Calculated properties

Calculations on the band of the skeletal bend at CH bonded to two C (the higher in wavenumber of 2 such; one mode per cell) at the reacting site after the step Si-H* + CoCp2 → Si-C5H5* + CoH(C5H5) on Si(100)-(2×1) with the dangling bond of each dimer atom saturated by H (1.2 nm² cell) with r2SCAN+rVV10 (remark: the product may have lower forms) yield a share of the named motion in the band of 75 %.
Calculations on a C atom (in C4H10O3P; bonded to 3 H and C) of reacted BuPO3H2 (split into C4H10O3P (on Mo) and H (on O)) on Mo(110), with half a layer of O in threefold hollows (2×1) (coverage 0.55 per nm²) with r2SCAN on r2SCAN+rVV10 geometries (remark: other products may be lower) yield a Bader charge of C (ground state) of -0.03 e.
With PBEsol ΔSCF on r2SCAN+rVV10 geometries, we obtain for a surface F atom (bonded to Si, and to Zr of the adsorbate; 0.5 Å below the adsorbate-free surface's top heavy atom) beside intact adsorbed Zr(NMe2)4 on α-cristobalite SiO2(101) with 4.9 F per nm² (coverage 0.61 per nm²) (remark: its lab check passed, but had no case like this; at best metastable, as a reacted form is lower) a core-level F 1s binding energy (from the vacuum level of the adsorbate-free surface, calibrated to one measured line) of 691.45 eV.
With HISS + one-dimensional multiphonon theory with HSE06 coupling, we obtain for Si on As's site next to a vacancy of As in zinc-blende GaAs (space group F-43m) (net spin 0 μB at charge +2 and 1 μB at charge +1) (remark: one charge is never the lowest (negative U); from an extrapolated curve; such values missed their lab check badly, and real capture can be far faster) a direct multiphonon capture cross-section at 300 K (hole capture at charge +1) of 3.4e-16 cm².
Calculations on a parallel-aligned van der Waals bilayer of WSi2N4 with an AbBcBbA bottom layer and a BcCaCcB top layer (at +4% biaxial strain, sites lettered from the bottom, anions in capitals) with rev-vdW-DF2 with spin-orbit coupling (remark: not checked against measurements) yield a mean electrostatic potential at the upper layer's atoms minus the lower's of 213.1 mV.
With HSE06 on r2SCAN geometries, we obtain for an O atom (bonded to 2 Ga and 1 Zn; 2.88 Å from the defect) at an O vacancy (charge 0; the missing O was bonded to 3 Ga; nearest metals Ga at 1.5 Å, Ga at 1.6 Å, Ga at 2.1 Å, Ga at 3.6 Å and Ga at 3.7 Å) in a-GaZnO (Ga:Zn = 5:1) (remark: such values missed their lab check; a learned potential made the glass) a quadrupole coupling C_Q of ¹⁷O of 5.78 MHz.
With HSE06, we obtain for the B-Cl pair (B_Si–Cl_C) in 4H-SiC (4H polytype, charge +1, spin 1/2, on the hexagonal site of C and the quasi-cubic site of Si, about C1 symmetry, nucleus: B with 3 C at 1.64 to 1.65 Å, part of the defect, 3.96 Å from the atom with the most spin) a quadrupole coupling eQVzz/h of ¹¹B of 4.19 MHz, a field-gradient asymmetry η of 0.03, a net spin on the atom (in its Voronoi cell) of 0.022 electrons, a net s spin on the atom (in its PAW sphere) of 0.001 electrons and a net p spin on the atom (in its PAW sphere) of 0.010 electrons.
Calculations on Ca on Al's site in ScAl (space group Pm-3m) with RPBE on r2SCAN geometries (remark: not checked against measurements) yield a solution energy (against bulk Ca and bulk Al) of 2.06 eV.
With r2SCAN, we obtain for a •Si≡O_3 centre near the Si(001)/SiO2 interface (model 4) (3.3 Å into the amorphous SiO2 from interface 1, total charge 0, reaction: Si• + H2O → Si-OH + H) (remark: one path at one site in one model; the bonds that change differ from those named; only one step of a longer route, starting from an intermediate; not checked against measurements) an energy of the final state relative to the neutral dangling bond alone and H2O in the gas of -0.65 eV.
With r2SCAN, we obtain for an In atom (bonded to 5 O; 3.20 Å from the defect) at interstitial H (charge +1; as a hydroxyl; nearest metals In at 2.6 Å, Ga at 2.6 Å, In at 2.7 Å, In at 3.1 Å and In at 3.2 Å) in amorphous In-Ga-Zn oxide (In:Ga:Zn = 2:1:3) (remark: such values missed their lab check, which had only other elements; a learned potential made the glass; includes a lasting rearrangement of the glass) a quadrupole coupling C_Q of ¹¹⁵In of -213 MHz and a field-gradient asymmetry η of 0.86.
Calculations on a Ge dangling bond (backed by two O and one Ge) with added OH near the interface of GeO2 on Ge(001) (model 2) (1.2 Å into the amorphous GeO2 from interface 1) with HISS (remark: one site in one model; the site was built around H, so may be tight; a lower structure may be missing; not checked against measurements) yield a binding energy (positive if bound) relative to a free OH radical (charge 0 before and after) of 4.34 eV, a binding energy (positive if bound) relative to a free OH radical (Fermi level at the VBM of Ge) of 3.59 eV, a binding energy (positive if bound) relative to a free OH radical (Fermi level at mid-gap of Ge) of 4.06 eV and a binding energy (positive if bound) relative to a free OH radical (Fermi level at the CBM of Ge) of 4.07 eV.
Calculations on the reaction Hf* + 4 F* + 3 H(Me2amd)(g) → Hf vacancy + HfF(Me2amd)3(g) + 3 HF(g) (Me2amd = N,N'-dimethylacetamidinate) at a top Hf atom (originally bonded to 6 F) on amorphous HfF4 (1.39 nm² cell) with RPBE//r2SCAN+rVV10 (remark: r2SCAN+rVV10 missed its lab check on which materials etch; one site of one small amorphous model) yield an overall reaction energy per atom removed of 3.10 eV.
With r2SCAN+rVV10//rev-vdW-DF2, we obtain for PtF3 adsorbed on Pt(111) (remark: the same calculation in rev-vdW-DF2 missed its lab check) an adsorption energy (negative if bound) of -4.02 eV and a formation energy (against Pt(s), HF(g) and H2(g)) of 1.92 eV.
With a mean-field microkinetic model on r2SCAN+rVV10//rev-vdW-DF2 (worse than guessing on published processes), we obtain for thermal Ni ALD on Ni(111) with CpNiNO dosed before O2 (doses: 10 Pa for 2 s then 100 Pa for 10 s, with 5 s purges) (remark: this model missed its lab check; the growth of metal is probably false, as such processes give oxides; the model has no sink for the precursor's carbon, so any that stays limits growth; saturation is unsure, as dense layers rebuild the surface; no growth of Ni, with solid NiO favoured; that may be false, as this functional puts deposition too far uphill) a net Ni growth per cycle (100 °C) of 0.00 atoms/nm² and a net Ni growth per cycle (200 °C) of 0.039 atoms/nm².
With HSE06 (partly with r2SCAN force constants) + T-matrix and Boltzmann transport, we obtain for a Mo substitutional in C (space group Fd-3m) (charge +2, Mo relaxed off the site, no free-carrier scattering, 1e20 defects/cm³) (remark: the same calculation in r2SCAN missed its lab check on dopants that give free carriers; from a small supercell, whose images affect the defect strongly) a mean phonon-defect scattering rate from the force-constant change alone (4 THz) of 0.42 ns⁻¹, a mean phonon-defect scattering rate from the force-constant change alone (6 THz) of 2.2 ns⁻¹, a mean phonon-defect scattering rate from the force-constant change alone (8 THz) of 7.9 ns⁻¹, a mean phonon-defect scattering rate from the force-constant change alone (12 THz) of 78 ns⁻¹, a mean phonon-defect scattering rate from the force-constant change alone (16 THz) of 180 ns⁻¹ and a mean phonon-defect scattering rate from the force-constant change alone (24 THz) of 160 ns⁻¹.
With r2SCAN, we obtain for an O atom (bonded to 3 Ga at 1.84 to 2.00 Å) (the lower in coupling of 2 such) in amorphous Ga2O3 (defect-free, quenched sample 8) (remark: such values missed their lab check; a learned potential made the glass; the sign means little, as η is near 1) a quadrupole coupling C_Q of ¹⁷O of 5.26 MHz and a field-gradient asymmetry η of 0.93.
Calculations on an intermediate of the gas-phase ligand exchange PtF6 + SiH3N(CH3)2 → Pt(N(CH3)2)F5 + SiH3F (triplet, whose only reacting bonds are the old Pt-F and the new Si-F) with r2SCAN-D4//ωB97X-D3(BJ) (remark: not checked against measurements; strong spin-orbit coupling is left out) yield an enthalpy at 298 K relative to the separated reactants of -197.4 kJ/mol.
With r2SCAN ΔSCF on r2SCAN+rVV10 geometries, we obtain for a surface Zn atom (bonded to 3 O, and to O of the adsorbate; 1.2 Å below the adsorbate-free surface's top heavy atom; one of 2 alike) beside reacted acetic acid (split into C2H3O2 (on Zn) and H (on F)) on fluorinated wurtzite ZnO(0001), with 5.6 bridging F per nm² (coverage 0.92 per nm²) (remark: its lab check passed, but had no case like this; the slab has an unscreened polarization field; the slab's own field lowers the top's lines by roughly 0.2 eV against the substrate's; other products may be lower) a core-level Zn 2p3/2 binding-energy shift (relative to the substrate's own line) of 0.08 eV and an initial-state part of the Zn 2p3/2 shift (relative to the substrate's own line) of -0.31 eV.
Calculations on the reaction Ir(CH2CHCH2)3* → Ir(CH2CHCH2)2* + CH2CHCH2* on Ir(211) precovered with 2.2 CH2CHCH2 per nm² (1.82 nm² cell) with harmonic transition-state theory on optB88-vdW//rev-vdW-DF2 (remark: the same calculation in rev-vdW-DF2 missed its lab check on clean surfaces' barriers; may be too fast, as any rise to the separated fragments isn't counted) yield a log10 of the forward rate constant in s⁻¹ (200 °C) of 11.1, a log10 of the forward rate constant in s⁻¹ (300 °C) of 11.5, a log10 of the forward rate constant in s⁻¹ (400 °C) of 11.8 and a log10 of the reaction probability per collision from the gas (300 °C, if the layer doesn't block it) of 0.0.
Calculations on N,Cl-codoped polar orthorhombic ZrO2 (Pca2_1) with N on 1.56% and Cl on 1.56% of the anion sites (stress-free, Zr32O62NCl cell, uniform polarization reversal with the polar and spacer layers swapping roles) with LDA (remark: not checked against measurements) yield an energy of the reversed state relative to the start, with the dopants left in place of 40.2 meV per formula unit and a spontaneous polarization (half the charge switched along c) of 52.0 μC/cm².
With RPBE on r2SCAN+rVV10 geometries, we obtain for a shorted capacitor of polar (Pca21) Hf0.5Zr0.5O2 (001) between O-ended RuO2(100) electrodes (8 cation planes thick, ordered alloy, rutile RuO2 strained to fit the film, abrupt single-domain model, polarization counted from cubic fluorite, with 1 O added for each outermost cation at its top interface, polarized toward the top interface) (remark: not checked against measurements; carriers spilled into the film in r2SCAN+rVV10, so barriers and fields reflect a pinned band edge, not the interface; sensitive to spin in the reference capacitor; the reference film became distorted at an interface) a shift of the top interface's electron barrier from the stoichiometric interface's of 2.79 eV.
Calculations on an isolated Co adatom on strained Ru(0001) (in-plane ε_xx = ε_yy = −1.5%) with r2SCAN+rVV10 (remark: this method missed its lab check on metal adatoms) yield an adsorption energy from the free atom (negative if bound) of -3.973 eV.
With r2SCAN ΔSCF on r2SCAN+rVV10 geometries, we obtain for a Zr atom (in C11H24N3Zr; bonded to 3 N and 5 C, and to O of the surface) of reacted ZrCp(NMe2)3 (turned into C11H24N3Zr (with H from the slab, on O)) on β-Si3N4(0001) (6.0 OH/nm², 6.0 NH/nm²) (coverage 0.67 per nm²) (remark: not checked against measurements; the surface is metastable, as it has a lower form; other products may be lower; less sure for a transition metal in a compound) a core-level Zr 3d5/2 binding-energy shift (relative to Zr bonded to 3 N and 5 C in gaseous ZrCp(NMe2)3) of 0.62 eV, an initial-state part of the Zr 3d5/2 shift (relative to Zr bonded to 3 N and 5 C in gaseous ZrCp(NMe2)3) of 1.41 eV and a final-state (screening) part of the Zr 3d5/2 shift (relative to Zr bonded to 3 N and 5 C in gaseous ZrCp(NMe2)3) of -0.79 eV.
Calculations on gaseous ScH(OiPr)2 (name: hydridodiisopropoxoscandium) with binary-encounter-Bethe (BEB) theory on G0W0 levels//ωB97X-D3(BJ) (remark: not checked against measurements) yield an electron-impact ionization rate coefficient (Maxwellian electrons, kT = 2 eV) of 6.2e-16 m³/s, an electron-impact ionization rate coefficient (Maxwellian electrons, kT = 3 eV) of 5.1e-15 m³/s, an electron-impact ionization rate coefficient (Maxwellian electrons, kT = 5 eV) of 3.3e-14 m³/s and an electron-impact ionization rate coefficient (Maxwellian electrons, kT = 10 eV) of 1.7e-13 m³/s.